At the r2SCAN+rVV10 level, RbMg4P3 in P4/mmm shows a mass density of 2.39 g cm⁻³, an energy relative to the most stable decomposition products of 24 meV/atom and a cohesive energy of 3.14 eV per atom. At the r2SCAN+rVV10 level, Li3Pd4Te in Im-3m shows a mass density of 8.16 g cm⁻³, a cohesive energy of 3.62 eV per atom and a total DOS at the Fermi energy of 0.424 per eV per atom. At the r2SCAN level, V2OF5 in P1 shows a mass density of 3.53 g cm⁻³, an energy relative to the most stable decomposition products of -2 meV/atom and a cohesive energy of 5.21 eV per atom. According to r2SCAN, SrAgGe2 in Cmcm has a mass density of 6.15 g cm⁻³, an energy relative to the most stable decomposition products of 70 meV/atom, a cohesive energy of 3.49 eV per atom and a total DOS at the Fermi energy of 0.26 per eV per atom. According to r2SCAN+rVV10, cadmium diphosphide in Pna2_1 has a mass density of 4.18 g cm⁻³, an energy relative to the most stable decomposition products of -29 meV/atom and a cohesive energy of 2.98 eV per atom. Experiment gives it a density of 4.19 g/cm³ (α, single crystal, directly measured density). At the r2SCAN level, Cr3SiB4 in Pmmm shows a mass density of 5.65 g cm⁻³, an energy relative to the most stable decomposition products of 36 meV/atom, a cohesive energy of 5.30 eV per atom and a total DOS at the Fermi energy of 0.31 per eV per atom. At the r2SCAN level, Li3Ho5S8 in R-3m shows a mass density of 5.71 g cm⁻³, an energy relative to the most stable decomposition products of 6 meV/atom and a total DOS at the Fermi energy of 0.20 per eV per atom. According to r2SCAN, Nd5V2O12 in C2/m has a mass density of 6.28 g cm⁻³ and an energy relative to the most stable decomposition products of 25 meV/atom. According to r2SCAN+rVV10, Sc2SbP in P63/mmc has a mass density of 4.62 g cm⁻³, an energy relative to the most stable decomposition products of 23 meV/atom, a cohesive energy of 5.09 eV per atom and a total DOS at the Fermi energy of 0.24 per eV per atom. According to r2SCAN, CoAl2Si2 in C2/m has a mass density of 4.03 g cm⁻³, an energy relative to the most stable decomposition products of 75 meV/atom, a cohesive energy of 4.46 eV per atom and a total DOS at the Fermi energy of 0.26 per eV per atom. At the r2SCAN level, Hf8C5 in R-3m shows a mass density of 12.48 g cm⁻³, an energy relative to the most stable decomposition products of 26 meV/atom, a cohesive energy of 7.71 eV per atom and a total DOS at the Fermi energy of 0.30 per eV per atom. According to r2SCAN+U, LiNiC3O6 in P-31m has a mass density of 1.70 g cm⁻³ and an energy relative to the most stable decomposition products of 116 meV/atom. According to r2SCAN, LaCuTeS in P2_1/c has a mass density of 6.31 g cm⁻³, an energy relative to the most stable decomposition products of -10 meV/atom and a cohesive energy of 4.76 eV per atom. According to r2SCAN+D4, alpha-tetraphosphorus tetrasulfide has a mass density of 2.24 g cm⁻³ and an energy relative to the most stable decomposition products of 26 meV/atom. Measurements on P4S4 (C2/c) find a density of 2.22 g/cm³ (α, 290 K, monoclinic). According to PBEsol, glaserite-type K3ScV2O8 has a mass density of 3.08 g cm⁻³. According to r2SCAN+U, CaLaFeTaO6 in Pc has a mass density of 6.75 g cm⁻³ and an energy relative to the most stable decomposition products of -3 meV/atom. According to r2SCAN, Cu2MgSiSe4 in I-42m has a mass density of 4.69 g cm⁻³, an energy relative to the most stable decomposition products of 15 meV/atom and a cohesive energy of 3.68 eV per atom. In the lab, Cu2MgSiSe4 (phase not stated) shows a density of 4.676 g/cm³ (single crystal, orthorhombic, calculated from X-ray cell). According to r2SCAN, CdAsP in Pna2_1 has a mass density of 4.73 g cm⁻³ and a cohesive energy of 2.59 eV per atom. According to r2SCAN, ordered Sc0.5Ga0.5N in Pmc2_1 has a mass density of 4.63 g cm⁻³, an energy relative to the most stable decomposition products of 200 meV/atom and a cohesive energy of 5.33 eV per atom. According to r2SCAN, Ba4MgSi2N6 in Fddd has a mass density of 5.18 g cm⁻³, an energy relative to the most stable decomposition products of -13 meV/atom and a cohesive energy of 4.84 eV per atom. At the r2SCAN level, GdCo4B4 in P4_2/nmc shows a mass density of 8.29 g cm⁻³, an energy relative to the most stable decomposition products of 19 meV/atom, a cohesive energy of 5.67 eV per atom and a total DOS at the Fermi energy of 0.28 per eV per atom. According to r2SCAN, zinc-blende CdS in F-43m has a mass density of 4.72 g cm⁻³, an energy relative to the most stable decomposition products of -414 meV/atom and a cohesive energy of 2.82 eV per atom. Experimentally, it has a density of 4.82 g/cm³ (cubic). Experimentally, CdS (P63mc) has a cohesive energy of 538 kJ/mol (heats of formation). According to r2SCAN, calcite CaCO3 in R-3c has a mass density of 2.71 g cm⁻³, an energy relative to the most stable decomposition products of -223 meV/atom and a cohesive energy of 6.08 eV per atom. Experiment gives it a density of 2.71 g/cm³ (calcite, at STP) and a cohesive energy of 5.916 eV per atom. According to r2SCAN, Ti4Ta3Ni in Im-3m has a mass density of 10.05 g cm⁻³, an energy relative to the most stable decomposition products of 173 meV/atom, a cohesive energy of 5.84 eV per atom and a total DOS at the Fermi energy of 1.32 per eV per atom.